First-principles data

## Y4AsSe3 in I4/mmm
DFT (r2SCAN) results
transport spin polarisation Pt (negative for minority spin): 0.00 %
ħω_p (minimum over directions): 3.64 eV
ħω_p (largest principal component): 5.59 eV
resistivity scaling figure of merit ρ0 × λ: 15.8 10⁻¹⁶ Ω m²
ρ0λ along the optimal transport axis: 13.1 10⁻¹⁶ Ω m²
resistivity–mean free path product along the least favorable axis: 26.9 10⁻¹⁶ Ω m²

## BaCo2Ge2 in I4/mmm, no. 139
DFT (r2SCAN) results
transport spin polarisation Pt (negative for minority spin): 0.00 %
ħω_p (minimum over directions): 2.01 eV
ħω_p (largest principal component): 3.01 eV
resistivity scaling figure of merit ρ0 × λ: 34.8 10⁻¹⁶ Ω m²
ρ0λ along the optimal transport axis: 23.3 10⁻¹⁶ Ω m²
resistivity–mean free path product along the least favorable axis: 46.2 10⁻¹⁶ Ω m²

## O32Sr2Ta15 in R-3, no. 148
DFT (r2SCAN) results
transport spin polarisation Pt (negative for minority spin): 0.00 %
ħω_p (minimum over directions): 0.49 eV
ħω_p (largest principal component): 0.62 eV
resistivity scaling figure of merit ρ0 × λ: 120.4 10⁻¹⁶ Ω m²
ρ0λ along the optimal transport axis: 108.1 10⁻¹⁶ Ω m²
resistivity–mean free path product along the least favorable axis: 155.9 10⁻¹⁶ Ω m²

## GaNiV2 in Immm, no. 71
DFT (r2SCAN) results
transport spin polarisation Pt (negative for minority spin): 0.00 %
ħω_p (minimum over directions): 2.51 eV
ħω_p (largest principal component): 4.64 eV
resistivity scaling figure of merit ρ0 × λ: 12.7 10⁻¹⁶ Ω m²
ρ0λ along the optimal transport axis: 8.2 10⁻¹⁶ Ω m²
resistivity–mean free path product along the least favorable axis: 34.7 10⁻¹⁶ Ω m²

## Ga3In2 in R-3m, no. 166
DFT (r2SCAN) results
transport spin polarisation Pt (negative for minority spin): 0.00 %
ħω_p (minimum over directions): 7.53 eV
ħω_p (largest principal component): 8.63 eV
resistivity scaling figure of merit ρ0 × λ: 8.9 10⁻¹⁶ Ω m²
ρ0λ along the optimal transport axis: 8.3 10⁻¹⁶ Ω m²
resistivity–mean free path product along the least favorable axis: 10.3 10⁻¹⁶ Ω m²

## Ti4V3 in R-3m
DFT (r2SCAN) results
transport spin polarisation Pt (negative for minority spin): 0.00 %
ħω_p (minimum over directions): 2.40 eV
ħω_p (largest principal component): 2.83 eV
resistivity scaling figure of merit ρ0 × λ: 17.2 10⁻¹⁶ Ω m²
ρ0λ along the optimal transport axis: 15.2 10⁻¹⁶ Ω m²
resistivity–mean free path product along the least favorable axis: 23.3 10⁻¹⁶ Ω m²

## N4NbTi4 in I4/m, no. 87
DFT (r2SCAN) results
transport spin polarisation Pt (negative for minority spin): 0.00 %
ħω_p (minimum over directions): 2.77 eV
ħω_p (largest principal component): 4.07 eV
resistivity scaling figure of merit ρ0 × λ: 14.6 10⁻¹⁶ Ω m²
ρ0λ along the optimal transport axis: 12.3 10⁻¹⁶ Ω m²
resistivity–mean free path product along the least favorable axis: 23.5 10⁻¹⁶ Ω m²

## Mg7Ga in P4/mmm
r2SCAN+rVV10 results
transport spin polarisation Pt (negative for minority spin): 0.00 %
rms electron velocity at the Fermi level: 10.75 10⁵ m/s
ħω_p (minimum over directions): 6.87 eV
resistivity scaling figure of merit ρ0 × λ: 11.5 10⁻¹⁶ Ω m²
ρ0λ along the optimal transport axis: 11.4 10⁻¹⁶ Ω m²
resistivity–mean free path product along the least favorable axis: 11.9 10⁻¹⁶ Ω m²

## Pd3Ta in Pm-3m, no. 221
DFT (r2SCAN) results
transport spin polarisation Pt (negative for minority spin): 45 %
ħω_p (minimum over directions): 4.14 eV
ħω_p (largest principal component): 4.14 eV
resistivity scaling figure of merit ρ0 × λ: 9.3 10⁻¹⁶ Ω m²
ρ0λ along the optimal transport axis: 9.3 10⁻¹⁶ Ω m²
resistivity–mean free path product along the least favorable axis: 9.3 10⁻¹⁶ Ω m²

## MnP-type nickel monosilicide in Pnma, no. 62
DFT (r2SCAN) results
transport spin polarisation Pt (negative for minority spin): 0.00 %
ħω_p (minimum over directions): 5.06 eV
ħω_p (largest principal component): 5.71 eV
resistivity scaling figure of merit ρ0 × λ: 12.9 10⁻¹⁶ Ω m²
ρ0λ along the optimal transport axis: 10.9 10⁻¹⁶ Ω m²
resistivity–mean free path product along the least favorable axis: 15.2 10⁻¹⁶ Ω m²

## CGaTi2 MAX phase in P6_3/mmc, no. 194
DFT (r2SCAN) results
transport spin polarisation Pt (negative for minority spin): 0.00 %
ħω_p (minimum over directions): 1.96 eV
ħω_p (largest principal component): 4.54 eV
resistivity scaling figure of merit ρ0 × λ: 16.8 10⁻¹⁶ Ω m²
ρ0λ along the optimal transport axis: 12.6 10⁻¹⁶ Ω m²
resistivity–mean free path product along the least favorable axis: 52.1 10⁻¹⁶ Ω m²

## Rh4In3Ga in P4/mmm
r2SCAN+rVV10 results
transport spin polarisation Pt (negative for minority spin): 0.00 %
rms electron velocity at the Fermi level: 7.20 10⁵ m/s
ħω_p (minimum over directions): 4.80 eV
resistivity scaling figure of merit ρ0 × λ: 16.3 10⁻¹⁶ Ω m²
ρ0λ along the optimal transport axis: 12.7 10⁻¹⁶ Ω m²
resistivity–mean free path product along the least favorable axis: 18.9 10⁻¹⁶ Ω m²